Calculated properties

Sc at the Σ5 (210)[001] symmetric tilt grain boundary in bcc Mo, substituting for Mo, 1.13 solute atoms per nm² by r2SCAN -> closest Sc-Mo approach 2.84 Å, Sc solute Bader net charge 1.47 e, segregation-induced normal expansion of the grain boundary, relative to the undecorated boundary 0.03 Å